(NH₄)₂B₄O₇·H₂O (Fdd2, orthorhombic) by r²SCAN+rVV10 -> density 1.89 g/cm³, energy above competing phases 19 meV/atom, cohesive energy 4.87 eV/atom
NiCoO(PO₄) (C2/c, monoclinic) by r2SCAN -> density 4.48 g/cm³, energy above competing phases 29 meV/atom, cohesive energy 5.13 eV/atom
KNbS2 (P63/mmc) by r²SCAN+rVV10 -> density 4.09 g/cm³, energy above competing phases -20 meV/atom, cohesive energy 4.88 eV/atom
Y2NiPbP (P63/mmc) by r2SCAN -> density 7.12 g/cm³, energy above competing phases 40 meV/atom, cohesive energy 4.86 eV/atom, states at Fermi level 0.43 per eV per atom
RbEuO2 (R-3m) by r2SCAN -> density 6.23 g/cm³, energy above competing phases -138 meV/atom, cohesive energy 4.66 eV/atom
LiAl2SiBr11 (P1) by r2SCAN -> density 2.86 g/cm³, cohesive energy 3.08 eV/atom
GeReO₄ (I4₁md, tetragonal) by r2SCAN -> density 8.64 g/cm³, energy above competing phases 116 meV/atom, cohesive energy 5.41 eV/atom
scandium nickel indium silicide (Sc₄Ni₂InSi₄) (C2/m, monoclinic) by r2SCAN -> density 4.81 g/cm³, energy above competing phases -9 meV/atom, cohesive energy 5.06 eV/atom, states at Fermi level 0.31 per eV per atom